Crystal & Symmetry & Case & Method & Result \\
\hline
ErO8V2Y & I-4, No. 82 & +1.5% biaxial strain in the (001) plane & MACE-MPA-0+D3(BJ) (machine-learned potential) & E_strain 4.466 meV/atom; average of the two in-plane principal stresses (tension taken as positive) 3.917 GPa \\
CdCuO4Zn2 & Amm2, No. 38 & - & WC & magnetization M 0.00 μ_B/atom \\
HfPtS4 & - & sheet, +0.5% biaxial strain in its plane & DFT (PBEsol) & E_strain 0.315 meV/atom; mean in-plane 2D stress (positive = tensile) 0.409 N/m \\
GeO4Ti & P-421m, No. 113 & -0.8% biaxial strain in the (001) plane & rigid-ion Morse (force field) & atomic volume 9.8 Å³/atom \\
As4BaCd4Sr & P-3m1, No. 164 & at 2 GPa & r2SCAN meta-GGA & unit-cell parameter a 4.468 Å; unit-cell parameter c 14.98 Å; density ρ 6.246 g/cm^3; mean nearest-neighbour (NN) spacing 2.816 Å; d_min(Ba–first shell) 3.270 Å; maximum first-shell bond length around barium 3.270 Å \\
Cd5HgS6 & P3m1, No. 156 & +2.25% shear strain between [0001] and [11-20] & r2SCAN meta-GGA & reciprocal of the direction-averaged inverse hole effective mass 0.372 m₀; E_strain 0.584 meV/atom; shear stress τ 0.319 GPa \\
aluminum antimonide & R-3m, No. 166 & at 2 GPa & DFT (PBEsol) & wavenumber of the lowest-lying optical phonon at the Brillouin zone centre (negative if imaginary) 68.44 cm^-1 \\
Ba2MnMoO6 & Fm-3m, No. 225 & +4.5% biaxial strain in the (001) plane & RPBE & theoretical bandgap 0.00 eV \\